{"compound": "Si", "space_group": "Fd3̄m", "system": "ordered alloy with B on 1 of 16 Si sites, cell formula Si₁₅B, SG F4̄3m, charge 0, tensile axis [111], other σij = 0", "method": "DFT (r2SCAN)", "lateral strain normal to both the tensile axis and [11̄0] at 15% elongation [%]": -2.0, "lateral strain normal to both the tensile axis and [11̄0] at 16.2% elongation [%]": -2.0, "lateral strain normal to both the tensile axis and [11̄0] at 17.5% elongation [%]": -2.1, "lateral strain normal to both the tensile axis and [11̄0] at 18.8% elongation [%]": -2.1, "lateral strain normal to both the tensile axis and [11̄0] at 20% elongation [%]": -2.1}
{"compound": "AlN", "space_group": "P63mc", "system": "ordered alloy with Ga on 1 of 4 Al sites, wurtzite structure, neutral Al3GaN4 cell of symmetry P3m1, Ga fills whole (0001) planes, in tension along [0001], other stresses relaxed", "method": "DFT (r2SCAN)", "transverse strain ε_[21̄1̄0] under an applied tensile strain of 1% [%]": -0.2, "transverse strain ε_[21̄1̄0] under an applied tensile strain of 2.5% [%]": -0.4, "transverse strain ε_[21̄1̄0] under an applied tensile strain of 5% [%]": -0.8, "transverse strain ε_[21̄1̄0] under an applied tensile strain of 7.5% [%]": -1.0, "transverse strain ε_[21̄1̄0] under an applied tensile strain of 10% [%]": -1.2, "transverse strain ε_[21̄1̄0] under an applied tensile strain of 12.5% [%]": -1.3}
{"compound": "NiSi", "space_group": "Pnma", "system": "MnP-type structure, axes b < a < c, in compression along [001], other stresses relaxed", "method": "DFT (r2SCAN)", "transverse strain along [100] at 10% compressive strain [%]": -0.2}
{"compound": "cubic Al₃Sc", "space_group": "Pm3̄m", "system": "L12, pulled along [111], free to relax laterally and in shear", "method": "DFT (r2SCAN)", "transverse strain ε_[11̄0] under an applied tensile strain of 1% [%]": -0.1, "transverse strain ε_[11̄0] under an applied tensile strain of 2.5% [%]": -0.4, "transverse strain ε_[11̄0] under an applied tensile strain of 5% [%]": -0.7, "transverse strain ε_[11̄0] under an applied tensile strain of 7.5% [%]": -0.9, "transverse strain ε_[11̄0] under an applied tensile strain of 10% [%]": -1.1, "transverse strain ε_[11̄0] under an applied tensile strain of 12.5% [%]": -1.2}
{"compound": "cubic Ta", "space_group": "Im3̄m", "system": "uniaxial tension along [100] superimposed on a constant hydrostatic pressure of 4 GPa, other stress components relaxed, stress and strain relative to the hydrostatic state", "method": "DFT (r2SCAN)", "transverse strain ε_[010] under an applied tensile strain of 15% [%]": -5.0, "transverse strain ε_[010] under an applied tensile strain of 16.5% [%]": -5.4, "transverse strain ε_[010] under an applied tensile strain of 17.5% [%]": -5.8, "transverse strain ε_[010] under an applied tensile strain of 18.1% [%]": -6.0, "transverse strain ε_[010] under an applied tensile strain of 18.8% [%]": -6.2, "transverse strain ε_[010] under an applied tensile strain of 20% [%]": -6.7}
{"compound": "CoSi2", "space_group": "Fm-3m", "system": "fluorite-type structure, in tension along [110], other stresses relaxed", "method": "DFT (r2SCAN)", "remark": "past the first instability in r2SCAN", "transverse strain ε_[001] under an applied tensile strain of 15% [%]": -4.8, "transverse strain ε_[001] under an applied tensile strain of 16.2% [%]": -4.7, "transverse strain ε_[001] under an applied tensile strain of 16.9% [%]": -3.3, "transverse strain ε_[001] under an applied tensile strain of 17.2% [%]": -2.8, "transverse strain ε_[001] under an applied tensile strain of 17.5% [%]": 3.6}
{"compound": "GaN", "space_group": "P6₃mc", "system": "ordered alloy with Al on 1 of 6 Ga sites, wurtzite, charge-neutral Ga₅AlN₆ supercell, space group P31m, uniaxial tension along [0001], other stress components relaxed", "method": "DFT (r2SCAN)", "lateral strain normal to both the tensile axis and [21̄1̄0] at 13.6% elongation [%]": -1.3, "lateral strain normal to both the tensile axis and [21̄1̄0] at 15% elongation [%]": -1.2, "lateral strain normal to both the tensile axis and [21̄1̄0] at 17.5% elongation [%]": -0.8}
{"compound": "hexagonal WSe₂", "space_group": "P6₃/mmc", "system": "2H phase, stretched in the [0001] direction, transverse and shear stresses relaxed", "method": "r2SCAN+rVV10", "transverse strain ε_[21̄1̄0] under an applied tensile strain of 1% [%]": 0.0, "transverse strain ε_[21̄1̄0] under an applied tensile strain of 2.5% [%]": -0.1, "transverse strain ε_[21̄1̄0] under an applied tensile strain of 5% [%]": -0.1, "transverse strain ε_[21̄1̄0] under an applied tensile strain of 7.5% [%]": -0.2, "transverse strain ε_[21̄1̄0] under an applied tensile strain of 8.8% [%]": -0.2, "transverse strain ε_[21̄1̄0] under an applied tensile strain of 9.4% [%]": -0.2}
{"compound": "tetragonal In", "space_group": "I4/mmm", "system": "body-centred tetragonal structure, in tension along [100], other stresses relaxed", "method": "DFT (r2SCAN)", "remark": "in r2SCAN the structure is unstable, or nearly so, even before it's strained", "transverse strain ε_[010] under an applied tensile strain of 1% [%]": 0.1, "transverse strain ε_[010] under an applied tensile strain of 1.75% [%]": 0.6, "transverse strain ε_[010] under an applied tensile strain of 2.1% [%]": 0.7, "transverse strain ε_[010] under an applied tensile strain of 2.5% [%]": 1.0}
{"compound": "Si3N4", "space_group": "P63/m", "system": "β-Si3N4-type structure, in compression along [2-1-10], other stresses relaxed", "method": "DFT (r2SCAN)", "remark": "the structure may change to another form before the highest stress; past the peak, where the crystal may have given way", "transverse strain ε⊥ orthogonal to [0001] and the load under an applied compressive strain of 26% [%]": -7.0}
{"compound": "BaTiO3", "space_group": "P4mm", "system": "tetragonal perovskite structure, in tension along [001], other stresses relaxed", "method": "DFT (r2SCAN)", "remark": "in r2SCAN the structure is unstable, or nearly so, even before it's strained", "lateral strain normal to both the tensile axis and [100] at 1% elongation [%]": -0.2, "lateral strain normal to both the tensile axis and [100] at 2.5% elongation [%]": -0.5, "lateral strain normal to both the tensile axis and [100] at 5% elongation [%]": -1.0, "lateral strain normal to both the tensile axis and [100] at 7.5% elongation [%]": -1.5, "lateral strain normal to both the tensile axis and [100] at 8.1% elongation [%]": -1.6, "lateral strain normal to both the tensile axis and [100] at 8.8% elongation [%]": -1.7}
{"compound": "cubic TaN", "space_group": "Fm3̄m", "system": "under uniaxial tension along [111], all other stress components relaxed", "method": "DFT (r2SCAN)", "remark": "in r2SCAN the structure is unstable, or nearly so, even before it's strained", "transverse strain ε_[11̄0] under an applied tensile strain of 15% [%]": -5.6, "transverse strain ε_[11̄0] under an applied tensile strain of 17.5% [%]": -6.2, "transverse strain ε_[11̄0] under an applied tensile strain of 20% [%]": -6.7, "transverse strain ε_[11̄0] under an applied tensile strain of 22.5% [%]": -7.1, "transverse strain ε_[11̄0] under an applied tensile strain of 25% [%]": -7.4, "transverse strain ε_[11̄0] under an applied tensile strain of 27.5% [%]": -7.6}
{"compound": "cubic CaF₂", "space_group": "Fm3̄m", "system": "fluorite lattice, pulled along [110], free to deform laterally and in shear", "method": "DFT (r2SCAN)", "remark": "past the first instability in r2SCAN", "transverse strain ε_[001] under an applied tensile strain of 12.5% [%]": -0.9, "transverse strain ε_[001] under an applied tensile strain of 15% [%]": -0.8, "transverse strain ε_[001] under an applied tensile strain of 17.5% [%]": -0.8, "transverse strain ε_[001] under an applied tensile strain of 20% [%]": -0.7, "transverse strain ε_[001] under an applied tensile strain of 22.5% [%]": -0.6, "transverse strain ε_[001] under an applied tensile strain of 25% [%]": -0.4}
{"compound": "cubic RuAl", "space_group": "Pm3̄m", "system": "uniaxial tension along [111] superimposed on a constant hydrostatic pressure of 4 GPa, other stress components relaxed, stress and strain relative to the hydrostatic state", "method": "DFT (r2SCAN)", "remark": "run without spin, though a magnetic state lies lower at the highest stress; past the first instability in r2SCAN", "lateral strain normal to both the tensile axis and [11̄0] at 30% elongation [%]": -7.3}
{"compound": "cubic Fe", "space_group": "Im3̄m", "system": "under uniaxial tension along [111], all other stress components relaxed", "method": "DFT (PBEsol)", "transverse strain ε_[11̄0] under an applied tensile strain of 1% [%]": -0.3, "transverse strain ε_[11̄0] under an applied tensile strain of 2.5% [%]": -0.6, "transverse strain ε_[11̄0] under an applied tensile strain of 5% [%]": -1.2, "transverse strain ε_[11̄0] under an applied tensile strain of 7.5% [%]": -1.8, "transverse strain ε_[11̄0] under an applied tensile strain of 10% [%]": -2.3, "transverse strain ε_[11̄0] under an applied tensile strain of 12.5% [%]": -2.8}
{"compound": "Ru2Al3", "space_group": "I4/mmm", "system": "Os2Al3-type structure, in tension along [001], other stresses relaxed", "method": "DFT (r2SCAN)", "lateral strain normal to both the tensile axis and [100] at 15% elongation [%]": -3.2, "lateral strain normal to both the tensile axis and [100] at 16.2% elongation [%]": -3.2, "lateral strain normal to both the tensile axis and [100] at 17.5% elongation [%]": -3.4, "lateral strain normal to both the tensile axis and [100] at 20% elongation [%]": -3.4}
{"compound": "NiAl", "space_group": "Pm-3m", "system": "in compression along [100], other stresses relaxed", "method": "DFT (r2SCAN)", "remark": "past the first instability in r2SCAN", "transverse strain ε⊥ orthogonal to [010] and the load under an applied compressive strain of 24% [%]": 9.0, "transverse strain ε⊥ orthogonal to [010] and the load under an applied compressive strain of 26% [%]": 9.8, "transverse strain ε⊥ orthogonal to [010] and the load under an applied compressive strain of 28% [%]": 11.0, "transverse strain ε⊥ orthogonal to [010] and the load under an applied compressive strain of 30% [%]": 12.7}
{"compound": "cubic GaAs", "space_group": "F4̄3m", "system": "uniaxial tension along [111] superimposed on a constant hydrostatic pressure of 4 GPa, other stress components relaxed, stress and strain relative to the hydrostatic state", "method": "DFT (r2SCAN)", "transverse strain ε_[11̄0] under an applied tensile strain of 1% [%]": -0.2, "transverse strain ε_[11̄0] under an applied tensile strain of 2.5% [%]": -0.5, "transverse strain ε_[11̄0] under an applied tensile strain of 5% [%]": -0.9, "transverse strain ε_[11̄0] under an applied tensile strain of 7.5% [%]": -1.3, "transverse strain ε_[11̄0] under an applied tensile strain of 10% [%]": -1.6, "transverse strain ε_[11̄0] under an applied tensile strain of 12.5% [%]": -1.8}
{"compound": "trigonal SiO₂", "space_group": "P3₁21", "system": "α-quartz type, under purely uniaxial tensile stress along [101̄1]", "method": "DFT (r2SCAN)", "remark": "the indices depend on the axes' setting, which may be turned 180° about c from the usual one", "lateral strain normal to both the tensile axis and [1̄21̄0] at 12.5% elongation [%]": -3.7, "lateral strain normal to both the tensile axis and [1̄21̄0] at 15% elongation [%]": -4.6, "lateral strain normal to both the tensile axis and [1̄21̄0] at 17.5% elongation [%]": -5.3, "lateral strain normal to both the tensile axis and [1̄21̄0] at 20% elongation [%]": -5.9, "lateral strain normal to both the tensile axis and [1̄21̄0] at 22.5% elongation [%]": -6.5, "lateral strain normal to both the tensile axis and [1̄21̄0] at 25% elongation [%]": -7.0}
{"compound": "rhombohedral Al₂O₃", "space_group": "R3̄c", "system": "α-Al2O3 structure type, compressed along [21̄1̄0] under uniaxial stress conditions", "method": "DFT (r2SCAN)", "transverse strain along [011̄0] at 0.8% compressive strain [%]": 0.3, "transverse strain along [011̄0] at 2% compressive strain [%]": 0.6, "transverse strain along [011̄0] at 4% compressive strain [%]": 1.4, "transverse strain along [011̄0] at 6% compressive strain [%]": 2.2, "transverse strain along [011̄0] at 8% compressive strain [%]": 3.2, "transverse strain along [011̄0] at 10% compressive strain [%]": 4.5}
{"compound": "cubic Mo", "space_group": "Im3̄m", "system": "under uniaxial compression along [100], all other stress components relaxed", "method": "DFT (r2SCAN)", "transverse strain ε⊥ orthogonal to [010] and the load under an applied compressive strain of 10.5% [%]": 3.7, "transverse strain ε⊥ orthogonal to [010] and the load under an applied compressive strain of 12% [%]": 4.8}